Simulation summary

GAM gives tetragonal PbVO2H (space group P4/mmm) a net magnetic moment of 0.00 μB per atom.
mTASK gives Tl2LiCrH6 (space group P-3m1) a mean electron effective mass of 0.79 electron masses.
r2SCAN meta-GGA predicts that rhombohedral Na3InCl6 (space group R-3) has a volume of 25.2 Å³ per atom.
PBEsol+D3 predicts that hexagonal boron iodide (BI3) (space group P63/m) (at 8 GPa) has an elastic constant C33 of 78.19 GPa, an elastic constant C44 of 17.30 GPa and a Poisson's ratio (Hill average) of 0.279.
r2SCAN meta-GGA predicts that monoclinic Zr4NiPdP2 (space group Pm) has a formation energy of -1.07 eV per atom.
HISS gives orthorhombic Y4AsSb2Se (space group Imma) (Imma order with 46% unlike pairs) a density of states within about 0.4 eV of the Fermi level of 0.219 states/eV per atom.
r2SCAN meta-GGA predicts that tetragonal Pb2RuTaO6 (space group P4/mmm) (+2% biaxial strain in the (110) plane) has a density of states within about 0.2 eV of the Fermi level of 0.210 states/eV per atom, a spin polarisation near the Fermi level of -94.74 %, a largest spin moment on one atom of 0.764 μB, an energy relative to the unstrained cell of 8.737 meV/atom and a mean in-plane stress, positive in tension of 5.449 GPa.
r2SCAN meta-GGA predicts that tetragonal Hf5AlRh4 (space group P4/mmm) (at 1.5 GPa) has a density of states within about 0.2 eV of the Fermi level of 0.747 states/eV per atom.
G0W0+BSE predicts that trigonal Sr3Ga3Si2SbO14 (space group P321) (on the lattice of Ba3Ga3Si2SbO14) has a binding energy of the lowest direct exciton of 1.051 eV, an energy of the lowest bright exciton of 4.745 eV, a reflectance at 589 nm of 7.601 % and a refractive index at 589 nm of 1.761.
TM gives cubic FeIrPdGa (space group F-43m) a volume of 13.7 Å³ per atom.
SevenNet-l3i5+D3(BJ) (machine-learned potential) gives tetragonal In4GaSb5 (space group I-4) a formation energy of -0.05 eV per atom.
HSE06 hybrid DFT gives tetragonal SrMg2Cd2 (space group I4/mmm) a lowest optical phonon at the zone centre (negative if imaginary) of 70.27 cm⁻¹.
DFT (PBEsol) predicts that Cu4Fe3Ni (space group P-4m2) has a volume of 11.2 Å³ per atom.
PET-OMat-S (machine-learned potential) gives SmZn2Ge2 (space group I4/mmm) (remark: doubtful: it relaxed to a cell whose proportions differ from the given one's by over 8%) a bulk modulus of 76 GPa.
M06-SX gives ZnTaVO6 (space group Cm) a calculated smallest direct gap of 4.584 eV.
DFT-LDA predicts that Co5Ni2Si2Ge2 (space group P3m1) has a formation energy of -0.37 eV per atom.